{"formula": "orthorhombic Co3Ni5", "sg": "Pmm2", "xc": "DFT (r2SCAN)", "cell length a [Å]": 2.459, "cell parameter along the b axis [Å]": 3.995, "lattice parameter c [Å]": 8.605, "D_calc [g/cc]": 9.235, "average distance from each atom to its closest neighbor [Å]": 2.448}
{"formula": "hexagonal LaYO3", "sg": "P-6m2", "case": "+1.6% (0001) biaxial strain", "xc": "DFT (PBEsol)", "theoretical band gap Eg [eV]": 1.77}